DFT results

Formula; Case; Method; Remark; Activation barrier (from the adsorbed state) [eV]; Transition-state energy (relative to the separated reactants) [eV]; Reverse barrier (from the adsorbed products) [eV]
OH-terminated α-cristobalite SiO2(101) with 4.9 OH nm⁻² as single silanols; "reaction O-SiI3* + H2O → O-SiI2(OH)* + HI (co-reactant's ligand exchange; following O-H* + SiI4 → O-SiI3* + HI; the grafted Si is bonded to one O of the surface), computational cell spanning 1.63 nm^2"; r2SCAN+rVV10; this method missed its lab check on barriers; 0.82; 0.05; 1.01